{"compound": "amorphous HfO2 with 6.7 OH per nm²", "system": "surface O atom (bonded to 3 Hf; 3.9 Å below the adsorbate-free surface's top heavy atom) beside reacted WCl6 (split into Cl5W (on Hf and O) and Cl (on Hf)), coverage 0.84 per nm²", "method": "HSE06 ΔSCF on r²SCAN+rVV10 geometries", "remark": "its lab check passed, but had no case like this; one small patch, and a learned potential made the glass; other products may be lower", "O 1s binding energy (referenced to the vacuum level of the adsorbate-free surface, calibrated to one measured line) [eV]": 534.14, "XPS chemical shift of O 1s from the substrate component [eV]": -0.21}
{"compound": "hydroxylated hexagonal La2O3(0001) surface at a coverage of 10.0 OH nm⁻²", "system": "surface O atom (bonded to 5 La; 3.3 Å below the adsorbate-free surface's top heavy atom) beside reacted XeF2 (split into Xe (with no bond to the surface) and 2 × F (on La)), coverage 0.83 per nm²", "method": "HSE06 ΔSCF on r²SCAN+rVV10 geometries", "remark": "its lab check passed, but had no case like this; one of several forms of this termination; the surface is metastable, as it has a lower form; other products may be lower; a little less sure, as it converged slowly", "O 1s binding energy (referenced to the vacuum level of the adsorbate-free surface, calibrated to one measured line) [eV]": 531.73}
{"compound": "bare (111)-oriented platinum surface", "system": "O atom (bonded to H, and to 2 Pt of the surface) of intact adsorbed OH, coverage 0.94 per nm²", "method": "RPBE ΔSCF on r²SCAN+rVV10 geometries", "O 1s core-level binding energy (CLBE, Fermi-level reference, aligned to one measured peak) [eV]": 530.49}
{"compound": "bare Cu2O(111)", "system": "surface O atom (bonded to Cu, and to C of the adsorbate; 1.3 Å above the adsorbate-free surface's top heavy atom) beside reacted 1,3-dimethylimidazol-2-ylidene (turned into C5H8N2O (with O from the slab, with no bond to the surface)), coverage 0.81 per nm²", "method": "PBEsol ΔSCF on r²SCAN+rVV10 geometries", "remark": "its lab check passed, but had no case like this; another termination may be more stable; the surface is metastable, as it has a lower form; includes a rearrangement of the slab; other products may be lower", "O 1s binding energy (referenced to the vacuum level of the adsorbate-free surface, calibrated to one measured line) [eV]": 537.42, "XPS chemical shift of O 1s from the substrate component [eV]": 1.41}